{"compound": "MnFe₃", "space_group": "Pm3̄m", "method": "PBEsol", "remark": "doubtful", "transverse speed of sound in a polycrystal [km/s]": 4.357, "elastic Debye temperature [K]": 670.5, "highest zone-centre vibration of the computed cell [cm⁻¹]": 206.0}
{"compound": "In₃SbAs₂", "space_group": "Cmc2₁", "method": "PBEsol", "transverse speed of sound in a polycrystal [km/s]": 2.026, "elastic Debye temperature [K]": 216.3}
{"compound": "CaZn2Cu3", "space_group": "Cmmm", "method": "PET-MAD-S 1.6 (machine-learned potential)", "transverse speed of sound in a polycrystal [km/s]": 2.444, "elastic Debye temperature [K]": 325.5}
{"compound": "YBiGa2O6", "space_group": "R3", "method": "MACE-MPA-0 (machine-learned potential)", "transverse speed of sound in a polycrystal [km/s]": 2.752, "elastic Debye temperature [K]": 397.8}
{"compound": "Ti₁₂AlIn₃N₄", "space_group": "Im3̄m", "method": "MACE-MPA-0 (machine-learned potential)", "transverse speed of sound in a polycrystal [km/s]": 3.706, "elastic Debye temperature [K]": 499.9}
{"compound": "Y₂AlIn₅", "space_group": "I4/mmm", "method": "PET-MAD-S 1.6 (machine-learned potential)", "transverse speed of sound in a polycrystal [km/s]": 2.158, "elastic Debye temperature [K]": 249.3}
{"compound": "Li₈Ge₂SO₇", "space_group": "Pm", "method": "SevenNet-0+D3(BJ) (machine-learned potential)", "transverse speed of sound in a polycrystal [km/s]": 3.484, "elastic Debye temperature [K]": 528.0}
{"compound": "YSc₂AlN₄", "space_group": "P2/m", "method": "PBE", "transverse speed of sound in a polycrystal [km/s]": 5.211, "elastic Debye temperature [K]": 755.8}
{"compound": "LaYNb₂O₈", "space_group": "C2", "method": "r2SCAN", "transverse speed of sound in a polycrystal [km/s]": 3.051, "elastic Debye temperature [K]": 431.4}
{"compound": "MgZn₃Si₄N₈", "space_group": "P1", "method": "PET-MAD-S 1.6 (machine-learned potential)", "transverse speed of sound in a polycrystal [km/s]": 5.173, "elastic Debye temperature [K]": 783.8}
{"compound": "In₂GaAl₃P₅N", "space_group": "P31m", "method": "SevenNet-0 (machine-learned potential)", "transverse speed of sound in a polycrystal [km/s]": 2.851, "elastic Debye temperature [K]": 348.5}
{"compound": "Mg2SiGeO6", "space_group": "R3", "method": "MACE-MPA-0 (machine-learned potential)", "transverse speed of sound in a polycrystal [km/s]": 4.912, "elastic Debye temperature [K]": 768.5}
{"compound": "Fe₇WNi₂", "space_group": "Amm2", "method": "PET-OMat-S (machine-learned potential)", "transverse speed of sound in a polycrystal [km/s]": 2.538, "elastic Debye temperature [K]": 372.2}
{"compound": "In₃Al₂BN₆", "space_group": "P31m", "method": "PBE", "transverse speed of sound in a polycrystal [km/s]": 3.620, "elastic Debye temperature [K]": 521.5}
{"compound": "Cs₂Pd₂PtS₄", "space_group": "Fmmm", "method": "PET-MAD-S 1.6 (machine-learned potential)", "transverse speed of sound in a polycrystal [km/s]": 1.381, "elastic Debye temperature [K]": 153.1}
{"compound": "MoRu₂IrO₈", "space_group": "Pm", "method": "MACE-MPA-0 (machine-learned potential)", "transverse speed of sound in a polycrystal [km/s]": 3.086, "elastic Debye temperature [K]": 460.8}
{"compound": "Ga₂Al₂As₃P", "space_group": "Fmm2", "method": "PET-OMat-S (machine-learned potential)", "transverse speed of sound in a polycrystal [km/s]": 3.183, "elastic Debye temperature [K]": 370.1}
{"compound": "NaLi₃Cu₄O₄", "space_group": "Imm2", "method": "PBEsol", "transverse speed of sound in a polycrystal [km/s]": 2.683, "elastic Debye temperature [K]": 386.4}
{"compound": "YInAl10N12", "space_group": "P-1", "method": "PET-OMat-S (machine-learned potential)", "transverse speed of sound in a polycrystal [km/s]": 5.686, "elastic Debye temperature [K]": 886.9}
{"compound": "Ta₂Nb₄HgSn", "space_group": "Pm", "method": "SevenNet-l3i5 (machine-learned potential)", "transverse speed of sound in a polycrystal [km/s]": 1.833, "elastic Debye temperature [K]": 231.8}
{"compound": "Be2GaTi3", "space_group": "P-3m1", "method": "MACE-MPA-0 (machine-learned potential)", "transverse speed of sound in a polycrystal [km/s]": 3.083, "elastic Debye temperature [K]": 432.1}
{"compound": "Co₂TiSnO₆", "space_group": "R3", "method": "MACE-MPA-0 (machine-learned potential)", "transverse speed of sound in a polycrystal [km/s]": 3.247, "elastic Debye temperature [K]": 484.3}
{"compound": "Mg₂TiGeO₆", "space_group": "R3", "method": "MACE-MPA-0 (machine-learned potential)", "transverse speed of sound in a polycrystal [km/s]": 4.401, "elastic Debye temperature [K]": 669.6}
{"compound": "HfZrN₂", "space_group": "P4/mmm", "method": "r2SCAN", "transverse speed of sound in a polycrystal [km/s]": 3.963, "elastic Debye temperature [K]": 575.1}
{"compound": "L12 AgPt3", "space_group": "Pm-3m", "method": "PBE", "transverse speed of sound in a polycrystal [km/s]": 1.865, "elastic Debye temperature [K]": 248.3}
{"compound": "Sr₂Ca₂SnGe", "space_group": "Pmn2₁", "method": "PET-OMat-S (machine-learned potential)", "transverse speed of sound in a polycrystal [km/s]": 2.259, "elastic Debye temperature [K]": 231.9}
{"compound": "Ti₂TaNbSi₈", "space_group": "Pm", "method": "PET-MAD-S 1.6 (machine-learned potential)", "transverse speed of sound in a polycrystal [km/s]": 4.104, "elastic Debye temperature [K]": 556.0}
{"compound": "ZrTa₃C₄", "space_group": "Pm3̄m", "method": "PBEsol", "transverse speed of sound in a polycrystal [km/s]": 4.258, "elastic Debye temperature [K]": 624.2}
{"compound": "Ta₂Nb₂MoWP₆", "space_group": "Amm2", "method": "SevenNet-0 (machine-learned potential)", "transverse speed of sound in a polycrystal [km/s]": 2.772, "elastic Debye temperature [K]": 372.2}
{"compound": "CdMg2ZnO4", "space_group": "Amm2", "method": "MACE-MPA-0+D3(BJ) (machine-learned potential)", "transverse speed of sound in a polycrystal [km/s]": 2.377, "elastic Debye temperature [K]": 334.7}
{"compound": "SnPb3Ge4Si4", "space_group": "P1", "method": "PET-MAD-S 1.6 (machine-learned potential)", "transverse speed of sound in a polycrystal [km/s]": 2.034, "elastic Debye temperature [K]": 226.7}
{"compound": "Ba2SrTi3O9", "space_group": "P3m1", "method": "MACE-MPA-0 (machine-learned potential)", "transverse speed of sound in a polycrystal [km/s]": 3.137, "elastic Debye temperature [K]": 442.1}